DFT results

SnNbTe₄ in No. 187 / optB88-vdW / density of electronic states g(E) within roughly 0.2 eV on either side of the Fermi level: 0.958 states/eV per atom
Hg4S3Se in P3m1 / r²SCAN / elastic modulus C44: 11.77 GPa / Hill-averaged Poisson ratio: 0.384 / polycrystalline longitudinal sound velocity: 3.141 km/s / isotropic aggregate V_S: 1.365 km/s / Debye characteristic temperature from elastic data: 153.2 K
Al₂PBi in No. 160 / GGA-PBE / average volume per atom: 27 A^3/atom
HfNb₂WN₂ in No. 99 / GGA-PBEsol / average volume per atom: 13 A^3/atom
ordered Zr₀.₇₅Hf₀.₂₅O₂ in No. 25 / GGA-PBEsol / effective mass of electrons: 0.78 m_0
SnGe₁₃ in No. 8, (010) in-plane biaxial strain of -1% / PBE0 / theoretical E_gap: 0.7 eV
Fe₂CoNi in No. 63, at the lattice parameters of Fe₂CoPd / GGA-PBEsol / density of electronic states g(E) within roughly 0.2 eV on either side of the Fermi level: 0.956 states/eV per atom / spin polarization around the Fermi energy: -67.99 % / maximum spin magnetic moment on a single atom: 2.824 μB
HfZrIrP in No. 6 / MACE-MPA-0 (machine-learned potential) / shear modulus (VRH average): 67.54 GPa / E_Hill: 178.0 GPa
Co₂AlPb₂ in No. 164, (0001) in-plane biaxial strain of +2% / LDA / theoretical E_gap: 0.0 eV
TiWAl₂Ni₂ in No. 44 / GGA-PBE / density of electronic states g(E) within roughly 0.2 eV on either side of the Fermi level: 1.001 states/eV per atom
Sr₂HfSiO₆ in No. 123, pressurized to 5 GPa / revPBE (remark: doubtful) / effective mass of electrons: 0.48 m_0
Ga₄AlNSb₄ in No. 8 / LDA / formation energy: -0.1 eV atom⁻¹